Task: estimate the r2SCAN result for trigonal La3In2Ga (P-3m1).
Answer: unscreened free-carrier plasma energy ħω_p 3.27 eV, lowest volume plasmon energy Ep 11.82 eV, plasmonic FOM (−Re ε/Im ε) at 633 nm 0.10, total solar absorptance of an opaque surface 38 %, luminous transmittance of a 10 nm thick film 20 % and width of the photon-energy range with hyperbolic dispersion 0.00 eV

Task: estimate the r2SCAN result for orthorhombic YMgAl4 (Immm).
Answer: unscreened free-carrier plasma energy ħω_p 4.72 eV, lowest principal unscreened plasma frequency 3.98 eV, lowest volume plasmon energy Ep 14.15 eV, plasmonic FOM (−Re ε/Im ε) at 633 nm 0.21, total solar absorptance of an opaque surface 35 % and luminous transmittance of a 10 nm thick film 13 %

Task: estimate the r2SCAN result for orthorhombic ErPt2Si (Pnma).
Answer: unscreened free-carrier plasma energy ħω_p 2.98 eV, lowest principal unscreened plasma frequency 2.40 eV, lowest volume plasmon energy Ep 18.54 eV, total solar absorptance of an opaque surface 49 %, luminous transmittance of a 10 nm thick film 23 % and width of the photon-energy range with hyperbolic dispersion 0.00 eV

Q: What does r2SCAN give for tetragonal Sc4MgAl3 (P4/mmm)?
A: The unscreened free-carrier plasma energy ħω_p is 3.59 eV, the lowest volume plasmon energy Ep is 13.92 eV, the plasmonic FOM (−Re ε/Im ε) at 633 nm is 0.09, the total solar absorptance of an opaque surface is 44 %, the luminous transmittance of a 10 nm thick film is 20 % and the width of the photon-energy range with hyperbolic dispersion is 0.00 eV.

Q: What does r2SCAN give for orthorhombic La3Ni2Rh2Ge4 (Immm)?
A: The unscreened free-carrier plasma energy ħω_p is 2.70 eV, the lowest principal unscreened plasma frequency is 2.37 eV, the lowest volume plasmon energy Ep is 14.33 eV, the total solar absorptance of an opaque surface is 49 %, the luminous transmittance of a 10 nm thick film is 29 % and the width of the photon-energy range with hyperbolic dispersion is 0.00 eV.

Q: What does r2SCAN give for tetragonal YAgAuSi2 (I-4m2)?
A: The unscreened free-carrier plasma energy ħω_p is 4.60 eV, the lowest principal unscreened plasma frequency is 4.37 eV, the lowest volume plasmon energy Ep is 15.03 eV, the total solar absorptance of an opaque surface is 46 %, the luminous transmittance of a 10 nm thick film is 30 % and the width of the photon-energy range with hyperbolic dispersion is 0.00 eV.

Q: What does r2SCAN give for tetragonal MgCu5Zn4 (P4/mmm)?
A: The unscreened free-carrier plasma energy ħω_p is 8.85 eV, the lowest principal unscreened plasma frequency is 8.11 eV, the lowest volume plasmon energy Ep is 13.20 eV, the plasmonic FOM (−Re ε/Im ε) at 633 nm is 6.0, the total solar absorptance of an opaque surface is 19 % and the luminous transmittance of a 10 nm thick film is 51 %.

Q: What does r2SCAN give for orthorhombic BaPdAl4 (Pmma)?
A: The unscreened free-carrier plasma energy ħω_p is 3.37 eV, the lowest principal unscreened plasma frequency is 2.93 eV, the lowest volume plasmon energy Ep is 12.19 eV, the total solar absorptance of an opaque surface is 42 %, the luminous transmittance of a 10 nm thick film is 21 % and the width of the photon-energy range with hyperbolic dispersion is 0.00 eV.

Q: What does r2SCAN give for orthorhombic Au8In2Al (Immm)?
A: The unscreened free-carrier plasma energy ħω_p is 6.77 eV, the lowest principal unscreened plasma frequency is 5.68 eV, the plasmonic FOM (−Re ε/Im ε) at 633 nm is 0.79, the total solar absorptance of an opaque surface is 26 %, the luminous transmittance of a 10 nm thick film is 24 % and the width of the photon-energy range with hyperbolic dispersion is 0.00 eV.

Task: estimate the r2SCAN result for cubic Ag2ZrAl (Fm-3m).
Answer: unscreened free-carrier plasma energy ħω_p 5.04 eV, lowest volume plasmon energy Ep 12.91 eV, interband threshold energy Eib 0.45 eV, total solar absorptance of an opaque surface 50 %, luminous transmittance of a 10 nm thick film 35 % and interband ε2 averaged over 800–2500 nm 12

Task: estimate the r2SCAN result for Ca2Rh4CuSb3 (P-4m2).
Answer: unscreened free-carrier plasma energy ħω_p 3.68 eV, lowest principal unscreened plasma frequency 3.42 eV, lowest volume plasmon energy Ep 14.31 eV, plasmonic FOM (−Re ε/Im ε) at 633 nm 0.26, total solar absorptance of an opaque surface 42 % and luminous transmittance of a 10 nm thick film 32 %

Q: What does r2SCAN+rVV10 give for rhombohedral Ca2RuGa (R3m)?
A: The unscreened free-carrier plasma energy ħω_p is 3.66 eV, the lowest principal unscreened plasma frequency is 2.99 eV, the lowest volume plasmon energy Ep is 7.43 eV, the plasmonic FOM (−Re ε/Im ε) at 633 nm is 0.40, the total solar absorptance of an opaque surface is 42 % and the luminous transmittance of a 10 nm thick film is 31 %.

Q: What does r2SCAN give for monoclinic Mg2Ag8Ga (C2/m)?
A: The unscreened free-carrier plasma energy ħω_p is 7.05 eV, the lowest principal unscreened plasma frequency is 6.73 eV, the lowest volume plasmon energy Ep is 7.78 eV, the plasmonic FOM (−Re ε/Im ε) at 633 nm is 2.4, the total solar absorptance of an opaque surface is 17 % and the luminous transmittance of a 10 nm thick film is 38 %.

Task: estimate the r2SCAN result for tetragonal LaScP (P4/nmm).
Answer: unscreened free-carrier plasma energy ħω_p 2.23 eV, lowest principal unscreened plasma frequency 1.92 eV, lowest volume plasmon energy Ep 14.29 eV, total solar absorptance of an opaque surface 56 %, luminous transmittance of a 10 nm thick film 41 % and width of the photon-energy range with hyperbolic dispersion 0.00 eV

Q: What does r2SCAN give for orthorhombic Ca6PdPt2 (Immm)?
A: The unscreened free-carrier plasma energy ħω_p is 2.68 eV, the lowest principal unscreened plasma frequency is 2.59 eV, the lowest volume plasmon energy Ep is 4.68 eV, the width Δ(ħω) of the transparency band above the plasmon is 0.00 eV, the plasmonic FOM (−Re ε/Im ε) at 633 nm is 0.69 and the total solar absorptance of an opaque surface is 40 %.

Task: estimate the r2SCAN result for rhombohedral Pt6AgIn8 (R-3).
Answer: unscreened free-carrier plasma energy ħω_p 5.08 eV, lowest principal unscreened plasma frequency 4.61 eV, lowest volume plasmon energy Ep 12.17 eV, plasmonic FOM (−Re ε/Im ε) at 633 nm 0.09, total solar absorptance of an opaque surface 38 % and luminous transmittance of a 10 nm thick film 25 %

Q: What does r2SCAN give for tetragonal Sc2TiZnC (P4/mmm)?
A: The unscreened free-carrier plasma energy ħω_p is 1.42 eV, the lowest principal unscreened plasma frequency is 1.13 eV, the lowest volume plasmon energy Ep is 14.65 eV, the total solar absorptance of an opaque surface is 52 %, the luminous transmittance of a 10 nm thick film is 26 % and the width of the photon-energy range with hyperbolic dispersion is 0.00 eV.

Task: estimate the r2SCAN result for hexagonal NdRhSn (P-62m).
Answer: unscreened free-carrier plasma energy ħω_p 2.95 eV, lowest principal unscreened plasma frequency 2.70 eV, lowest volume plasmon energy Ep 14.27 eV, total solar absorptance of an opaque surface 48 %, luminous transmittance of a 10 nm thick film 20 % and width of the photon-energy range with hyperbolic dispersion 0.00 eV

Q: What does r2SCAN give for orthorhombic LaYRhCu (Amm2)?
A: The unscreened free-carrier plasma energy ħω_p is 3.80 eV, the lowest principal unscreened plasma frequency is 3.02 eV, the lowest volume plasmon energy Ep is 11.68 eV, the plasmonic FOM (−Re ε/Im ε) at 633 nm is 0.11, the total solar absorptance of an opaque surface is 43 % and the luminous transmittance of a 10 nm thick film is 28 %.

Q: What does r2SCAN give for orthorhombic Sr2ZnIn2 (Amm2)?
A: The unscreened free-carrier plasma energy ħω_p is 4.69 eV, the lowest principal unscreened plasma frequency is 4.08 eV, the lowest volume plasmon energy Ep is 10.69 eV, the plasmonic FOM (−Re ε/Im ε) at 633 nm is 0.56, the total solar absorptance of an opaque surface is 36 % and the luminous transmittance of a 10 nm thick film is 40 %.

Q: What does r2SCAN give for orthorhombic Sr2Ag5Zn5 (Pmmm)?
A: The unscreened free-carrier plasma energy ħω_p is 6.22 eV, the lowest principal unscreened plasma frequency is 5.22 eV, the lowest volume plasmon energy Ep is 8.44 eV, the plasmonic FOM (−Re ε/Im ε) at 633 nm is 1.5, the total solar absorptance of an opaque surface is 21 % and the luminous transmittance of a 10 nm thick film is 39 %.

Task: estimate the r2SCAN result for La8MgAg2 (C2/m).
Answer: unscreened free-carrier plasma energy ħω_p 2.56 eV, lowest principal unscreened plasma frequency 2.30 eV, lowest volume plasmon energy Ep 10.24 eV, plasmonic FOM (−Re ε/Im ε) at 633 nm 0.67, total solar absorptance of an opaque surface 32 % and luminous transmittance of a 10 nm thick film 24 %

Task: estimate the r2SCAN result for hexagonal LaCo2Ge (P63/mmc).
Answer: unscreened free-carrier plasma energy ħω_p 4.06 eV, lowest principal unscreened plasma frequency 3.80 eV, lowest volume plasmon energy Ep 13.30 eV, plasmonic FOM (−Re ε/Im ε) at 633 nm 0.24, total solar absorptance of an opaque surface 44 % and luminous transmittance of a 10 nm thick film 32 %

Task: estimate the r2SCAN result for tetragonal ZrZn2Sn (P4/mmm).
Answer: unscreened free-carrier plasma energy ħω_p 5.54 eV, lowest principal unscreened plasma frequency 5.45 eV, lowest volume plasmon energy Ep 15.07 eV, total solar absorptance of an opaque surface 45 %, luminous transmittance of a 10 nm thick film 18 % and width of the photon-energy range with hyperbolic dispersion 0.00 eV